Computed values

Within DFT (PBE), NiAs-type PtSb is found to have a magnetic moment of 0.00 μ_B/atom.